Relaxed structures from a DFT study of the aqueous equilibrium [Ru(SO4)(H2O)5] + SO4²⁻ ⇌ [Ru(SO4)2(H2O)4]²⁻ + H2O; ligand, in any protonation state: sulfate

They can include metastable forms and fragments. Learned potentials proposed many of the starting structures.

A dissolved species (8 H, 12 O, 1 Ru and 2 S atoms, charge -2, singlet), relaxed in B3LYP-D4 in a continuum of water:
23
pbc="F F F"
Ru -0.032 -0.039 0.04
O 0.917 -1.954 -0.162
S 2.428 -2.052 -0.224
O 2.901 -1.254 -1.391
O 2.799 -3.463 -0.363
O 2.986 -1.47 1.031
O -0.971 1.878 0.238
S -2.482 1.982 0.311
O -2.949 1.195 1.488
O -2.846 3.397 0.443
O -3.052 1.393 -0.934
O 1.332 0.509 1.606
O -1.307 -0.877 1.556
O -1.432 -0.627 -1.479
O 1.235 0.791 -1.479
H 1.728 1.385 1.471
H 2.078 -0.147 1.521
H -1.733 -1.7 1.269
H -2.042 -0.209 1.652
H -2.135 0.08 -1.447
H -1.047 -0.583 -2.368
H 1.645 1.63 -1.215
H 1.981 0.134 -1.564

A dissolved species (8 H, 12 O, 1 Ru and 2 S atoms, charge -2, singlet), relaxed in B3LYP-D4 in a continuum of water:
23
pbc="F F F"
Ru -0.068 -0.071 -0.009
O 0.906 -1.971 -0.237
S 2.419 -2.055 -0.243
O 2.928 -1.219 -1.369
O 2.809 -3.458 -0.408
O 2.923 -1.505 1.048
O -1.023 1.835 0.223
S -2.536 1.932 0.221
O -3.037 1.396 -1.076
O -3.06 1.095 1.338
O -2.912 3.339 0.393
O 1.209 0.412 1.644
O -1.437 -0.995 1.367
O -1.387 -0.6 -1.622
O 1.259 0.823 -1.437
H 1.588 1.303 1.583
H 1.974 -0.224 1.559
H -2.139 -0.301 1.514
H -1.029 -1.15 2.234
H -2.094 0.103 -1.595
H -0.956 -0.513 -2.487
H 1.653 1.651 -1.12
H 2.011 0.172 -1.52

A dissolved species (8 H, 12 O, 1 Ru and 2 S atoms, charge -2, singlet), relaxed in B3LYP-D4 in a continuum of water:
23
pbc="F F F"
Ru -0.025 -0.166 0.206
O -1.464 1.086 -0.768
S -2.868 0.581 -1.03
O -3.62 1.632 -1.721
O -3.496 0.243 0.28
O -2.776 -0.652 -1.865
O 1.376 0.491 -1.269
S 2.762 0.95 -0.86
O 2.616 2.097 0.08
O 3.439 -0.18 -0.161
O 3.498 1.341 -2.066
O -0.529 -1.806 -1.085
O 1.484 -1.386 1.139
O -1.495 -0.816 1.643
O 0.451 1.496 1.482
H 0.661 1.225 2.389
H 2.341 -1.038 0.762
H -2.366 -0.503 1.266
H -1.383 -1.519 -1.514
H 1.541 -1.247 2.098
H 1.3 1.857 1.101
H 0.114 -1.901 -1.806
H -1.563 -1.782 1.699

A dissolved species (8 H, 12 O, 1 Ru and 2 S atoms, charge -2, singlet), relaxed in B3LYP-D4 in a continuum of water:
23
pbc="F F F"
Ru 0.02 -0.153 0.298
O -1.43 1.081 -0.674
S -2.832 0.56 -0.923
O -3.593 1.595 -1.629
O -3.452 0.241 0.395
O -2.732 -0.685 -1.737
O 1.396 0.457 -1.22
S 2.788 0.929 -0.846
O 2.655 2.105 0.06
O 3.478 -0.177 -0.12
O 3.505 1.282 -2.075
O -0.496 -1.84 -0.924
O 1.55 -1.309 1.285
O -1.43 -0.758 1.777
O 0.531 1.528 1.538
H 1.336 1.916 1.094
H 1.465 -2.259 1.107
H -2.306 -0.466 1.399
H -1.35 -1.56 -1.358
H 2.395 -1.022 0.837
H -0.152 2.216 1.495
H 0.142 -1.961 -1.646
H -1.491 -1.722 1.867

A dissolved species (8 H, 12 O, 1 Ru and 2 S atoms, charge -2, singlet), relaxed in B3LYP-D4 in a continuum of water:
23
pbc="F F F"
Ru 0.159 -0.038 0.158
O -1.719 -0.915 -0.388
S -1.981 -2.386 -0.134
O -0.958 -3.179 -0.873
O -3.335 -2.707 -0.597
O -1.841 -2.64 1.33
O 0.201 0.84 -1.796
S 0.575 2.297 -1.975
O 0.511 2.624 -3.403
O -0.387 3.125 -1.191
O 1.952 2.496 -1.439
O 0.11 -1.027 2.072
O 2.036 0.893 0.653
O -0.949 1.638 0.917
O 1.23 -1.711 -0.665
H -0.636 -1.685 1.983
H -0.141 -0.435 2.798
H 2.164 1.58 -0.06
H 2.005 1.383 1.49
H -0.823 2.344 0.221
H -0.572 2.001 1.734
H 0.531 -2.412 -0.796
H 1.868 -2.087 -0.038

A dissolved species (8 H, 12 O, 1 Ru and 2 S atoms, charge -2, singlet), relaxed in B3LYP-D4 in a continuum of water:
23
pbc="F F F"
Ru 0.208 0.435 0.102
O 1.134 -0.438 -1.619
S 2.097 -1.599 -1.472
O 1.383 -2.722 -0.804
O 2.563 -1.986 -2.808
O 3.234 -1.156 -0.615
O -1.581 0.536 -1.062
S -2.915 0.146 -0.455
O -3.169 1.029 0.721
O -3.955 0.319 -1.475
O -2.829 -1.269 -0.003
O -0.775 1.403 1.756
O 0.748 2.375 -0.672
O 2.077 0.397 1.179
O -0.304 -1.493 0.869
H -0.658 0.927 2.593
H -1.747 1.33 1.535
H 0.138 2.671 -1.369
H 0.707 3.071 0.004
H 2.664 -0.194 0.627
H 2.002 -0.039 2.042
H 0.231 -2.124 0.322
H -1.252 -1.616 0.604

A dissolved species (8 H, 12 O, 1 Ru and 2 S atoms, charge -2, singlet), relaxed in B3LYP-D4 in a continuum of water:
23
pbc="F F F"
Ru -0.452 -0.02 0.003
O 0.648 -1.039 1.523
S 1.389 -0.258 2.592
O 2.04 -1.213 3.495
O 0.398 0.581 3.327
O 2.386 0.623 1.925
O 0.429 -1.384 -1.392
S 0.909 -0.905 -2.748
O -0.254 -0.313 -3.471
O 1.946 0.142 -2.538
O 1.454 -2.055 -3.479
O -1.62 0.893 -1.564
O 1.125 1.39 -0.316
O -1.321 1.305 1.461
O -2.033 -1.455 0.3
H 1.745 1.238 0.442
H -1.21 0.547 -2.406
H -1.512 1.856 -1.593
H 1.586 1.062 -1.131
H -2.237 1.07 1.68
H -0.788 1.136 2.288
H -2.848 -1.064 0.657
H -1.781 -2.136 0.946

A dissolved species with 12 outer waters (32 H, 24 O, 1 Ru and 2 S atoms, charge -2, singlet), relaxed in B3LYP-D4 in a continuum of water:
59
pbc="F F F"
Ru -0.013 -0.985 1.239
O -1.436 0.373 0.44
S -2.742 -0.106 -0.124
O -3.488 1.087 -0.573
O -3.487 -0.833 0.94
O -2.484 -1.029 -1.26
O 1.356 -0.107 -0.143
S 2.841 -0.143 0.127
O 3.131 0.636 1.352
O 3.264 -1.553 0.31
O 3.503 0.447 -1.06
O -0.493 -2.53 -0.18
O 1.416 -2.321 2.139
O -1.506 -1.788 2.567
O 0.56 0.521 2.662
H 1.518 0.645 2.501
H 1.034 -3.223 2.131
H -2.364 -1.578 2.129
H -1.209 -2.18 -0.76
H 2.212 -2.328 1.561
H 0.172 1.407 2.444
H 0.297 -2.732 -0.761
H -1.423 -2.765 2.554
O 0.306 2.024 -1.692
H -0.422 2.514 -1.237
H 0.608 1.34 -1.054
O -1.74 3.34 -0.382
H -2.389 2.606 -0.399
H -1.287 3.262 0.488
O -0.7 -0.014 -3.227
H -0.42 0.811 -2.764
H -1.312 -0.436 -2.588
O 1.743 -3.068 -1.536
H 1.792 -2.396 -2.26
H 2.353 -2.698 -0.862
O 2.789 3.183 -1.61
H 3.219 2.313 -1.489
H 1.847 2.922 -1.748
O 1.93 -0.93 -3.284
H 0.992 -0.621 -3.257
H 2.411 -0.348 -2.666
O -6.103 -1.592 0.513
H -6.588 -1.401 1.329
H -5.167 -1.353 0.713
O -0.178 3.043 1.915
H -0.352 3.653 2.647
H 0.752 3.244 1.618
O -0.52 -4.321 1.899
H -0.641 -3.964 0.992
H -0.716 -5.269 1.854
O -6.171 0.571 -1.33
H -6.308 -0.19 -0.727
H -5.245 0.83 -1.141
O 2.405 3.342 1.169
H 2.532 3.457 0.199
H 2.698 2.416 1.316
O 6.071 1.516 -0.75
H 5.978 2.173 -0.045
H 5.174 1.128 -0.84

A dissolved species with 12 outer waters (32 H, 24 O, 1 Ru and 2 S atoms, charge -2, singlet), relaxed in B3LYP-D4 in a continuum of water:
59
pbc="F F F"
Ru -0.743 -0.691 1.155
O -2.201 0.602 0.32
S -3.471 0.067 -0.287
O -4.257 1.219 -0.75
O -4.207 -0.711 0.75
O -3.123 -0.841 -1.416
O 0.62 0.221 -0.213
S 2.096 0.254 0.088
O 2.335 1.043 1.314
O 2.566 -1.147 0.296
O 2.765 0.848 -1.088
O -1.129 -2.258 -0.268
O 0.708 -1.978 2.096
O -2.224 -1.513 2.479
O -0.259 0.846 2.578
H 0.697 1.007 2.439
H 0.35 -2.889 2.083
H -3.082 -1.312 2.036
H -1.845 -1.934 -0.864
H 1.517 -1.968 1.537
H -0.677 1.715 2.345
H -0.319 -2.433 -0.829
H -2.139 -2.488 2.466
O -2.601 3.542 -0.542
H -3.216 2.779 -0.566
H -2.165 3.491 0.339
O -0.461 2.322 -1.796
H -1.222 2.781 -1.364
H -0.156 1.649 -1.151
O 1.506 3.733 1.115
H 1.662 3.844 0.148
H 1.833 2.823 1.282
O 1.151 -2.733 -1.576
H 1.193 -2.064 -2.303
H 1.736 -2.343 -0.893
O -1.353 0.234 -3.343
H -1.111 1.073 -2.884
H -1.963 -0.203 -2.709
O 1.995 3.551 -1.645
H 2.447 2.694 -1.504
H 1.066 3.263 -1.812
O -4.414 -3.491 0.581
H -4.354 -2.511 0.58
H -3.571 -3.777 0.965
O 1.299 -0.608 -3.339
H 0.352 -0.325 -3.335
H 1.75 -0.003 -2.721
O -1.213 -4.035 1.795
H -1.263 -3.657 0.888
H -1.312 -4.993 1.704
O -1.081 3.334 1.797
H -1.296 3.942 2.52
H -0.153 3.571 1.519
O 5.599 0.516 -1.155
H 5.642 -0.233 -0.522
H 4.641 0.71 -1.196
O 5.265 -1.64 0.669
H 4.293 -1.493 0.608
H 5.495 -1.401 1.579
